First-principles data

With r2SCAN+rVV10, we obtain for rhombohedral Y2VTe5 (yttrium vanadium telluride) (R-3m, No. 166) (remark: the magnetic order is undecided) a magnetization M of 0.2 μB per atom. Calculations on orthorhombic SrSnC (strontium tin carbide) (Cmmm, No. 65) with r2SCAN yield a magnetization M of 0.0 μB per atom. Calculations on triclinic BaBiCuF7 (barium bismuth copper fluoride) (P-1, No. 2) with r2SCAN (remark: the magnetic order is undecided) yield a magnetization M of 0.0 μB per atom. With r2SCAN+rVV10, we obtain for trigonal Rh2ZrS5 (rhodium zirconium sulfide) (P3, No. 143) a magnetization M of 0.0 μB per atom.